Calculated properties

crystal & system & theory & remark & result \\
\hline
short-circuited metal-insulator-metal stack (metal: Mo(110), insulator: wurtzite Al0.67Sc0.33N(0001)) & 8 cation planes thick, ordered alloy with zigzag chains of the rarer cation, bcc Mo strained to fit the film, single domain, with 1/3 O added for each outermost cation at its top interface & RPBE on r²SCAN+rVV10 geometries & not checked against measurements; an interface reacted & Δ[(φn,top + φn,bottom)/2] between polarization states (up − down) -0.28 eV; ΔE (Pup state minus P_down state) -0.65 J/m² \\
polar o-phase (Pca21) Hf0.5Zr0.5O2(001) with RuAl(110) top and bottom contacts shorted together & 8 cation planes thick, ordered alloy, CsCl-type RuAl strained to fit the film, abrupt single-domain model, polarization counted from cubic fluorite, with 1/2 H added for each outermost cation at its top interface & r²SCAN+rVV10 & not checked against measurements & Δ[(φn,top + φn,bottom)/2] between polarization states (up − down) 0.18 eV; ΔE (Pup state minus P_down state) 0.05 J/m²; first-order estimate of the voltage applied to the top electrode for equal stability of both polarities -0.04 V \\
orthorhombic (Pca2_1) ZrO2(001) ferroelectric capacitor with W(110) electrodes at zero bias & 8 cation planes thick, bcc W strained to fit the film, abrupt single-domain model, polarization counted from cubic fluorite, with 1/2 F added for each outermost cation at its top interface & PBEsol on r²SCAN+rVV10 geometries & not checked against measurements & Δ[(φn,top + φn,bottom)/2] between polarization states (up − down) 0.07 eV; ΔE (Pup state minus P_down state) -0.07 J/m² \\
orthorhombic (Pca2_1) ZrO2(111) ferroelectric capacitor with Ru(0001) electrodes at zero bias & 6 cation planes thick, hcp Ru strained to fit the film, abrupt single-domain model, polarization counted from cubic fluorite, with 1/2 N added for each outermost cation at its top interface & RPBE on r²SCAN+rVV10 geometries & not checked against measurements & Δ[(φn,top + φn,bottom)/2] between polarization states (up − down) -0.03 eV; ΔE (Pup state minus P_down state) -0.36 J/m² \\
a shorted capacitor of wurtzite Al0.67Sc0.33N (0001) on Mo(110) and under W(110) & 8 cation planes thick, ordered alloy with zigzag chains of the rarer cation, bcc Mo and bcc W strained to fit the film, abrupt single-domain model & LDA on r²SCAN+rVV10 geometries & not checked against measurements & Δ[(φn,top + φn,bottom)/2] between polarization states (up − down) 0.10 eV; ΔE (Pup state minus P_down state) -0.17 J/m² \\
shorted FeCAP made of (001)-oriented Pca21 Hf0.5Zr0.5O2 and (100)-oriented, oxygen-terminated RuO2 electrodes & 8 cation planes thick, ordered alloy, rutile RuO2 strained to fit the film, abrupt single-domain model, polarization counted from cubic fluorite, with 1/2 O added for each outermost cation at its top interface & PBEsol on r²SCAN+rVV10 geometries & not checked against measurements; sensitive to spin & Δ[(φn,top + φn,bottom)/2] between polarization states (up − down) 0.63 eV \\
a shorted capacitor of polar (Pca21) Hf0.5Zr0.5O2 (111) between Pt(111) electrodes & 6 cation planes thick, ordered alloy, fcc Pt strained to fit the film, abrupt single-domain model, polarization counted from cubic fluorite, with 1/2 O added and 1/2 H added for each outermost cation at its top interface & r²SCAN+rVV10 & not checked against measurements; an electrode reconstructed & Δ[(φn,top + φn,bottom)/2] between polarization states (up − down) -0.01 eV; ΔE (Pup state minus P_down state) -0.25 J/m²; first-order estimate of the voltage applied to the top electrode for equal stability of both polarities 0.41 V \\
a shorted capacitor of polar (Pca21) Hf0.5Zr0.5O2 (001) between Mo(110) electrodes & 8 cation planes thick, ordered alloy, bcc Mo strained to fit the film, single domain, polarization counted from cubic fluorite, with In in place of all the outermost cations and 1/2 O removed for each outermost cation at its top interface & RPBE on r²SCAN+rVV10 geometries & not checked against measurements; an interface reacted & Δ[(φn,top + φn,bottom)/2] between polarization states (up − down) -0.32 eV; ΔE (Pup state minus P_down state) -1.02 J/m² \\
orthorhombic (Pca2_1) HfO2(111) ferroelectric capacitor with Ru(0001) electrodes at zero bias & 6 cation planes thick, hcp Ru strained to fit the film, abrupt single-domain model, polarization counted from cubic fluorite, with 1 O added for each outermost cation at its top interface & LDA on r²SCAN+rVV10 geometries & not checked against measurements & Δ[(φn,top + φn,bottom)/2] between polarization states (up − down) -0.04 eV; ΔE (Pup state minus P_down state) -0.49 J/m² \\
shorted capacitor of polar (Pca21) Hf0.5Zr0.5O2 (001) on Ti-ended TiN(111) and under RuAl(110) & 8 cation planes thick, ordered alloy, rock-salt TiN and CsCl-type RuAl strained to fit the film, abrupt single-domain model, polarization counted from cubic fluorite & TASK on r²SCAN+rVV10 geometries & not checked against measurements & Δ[(φn,top + φn,bottom)/2] between polarization states (up − down) 0.57 eV \\
a shorted capacitor of wurtzite Al0.67Sc0.33N (0001) between Pt(111) electrodes & 8 cation planes thick, ordered alloy with zigzag chains of the rarer cation, fcc Pt strained to fit the film, abrupt single-domain model, with Mo in place of the metal of the electrode's first plane at its top interface & RPBE on r²SCAN+rVV10 geometries & not checked against measurements; an electrode reconstructed & Δ[(φn,top + φn,bottom)/2] between polarization states (up − down) 0.10 eV; ΔE (Pup state minus P_down state) 2.30 J/m² \\
shorted FeCAP made of (001)-oriented Pca21 Hf0.5Zr0.5O2 and (100)-oriented, oxygen-terminated IrO2 electrodes & 8 cation planes thick, ordered alloy, rutile IrO2 strained to fit the film, abrupt single-domain model, polarization counted from cubic fluorite, with 1/2 O removed for each outermost cation at its top interface & PBEsol on r²SCAN+rVV10 geometries & not checked against measurements; an electrode reconstructed & Δ[(φn,top + φn,bottom)/2] between polarization states (up − down) 0.72 eV; ΔE (Pup state minus P_down state) 0.15 J/m² \\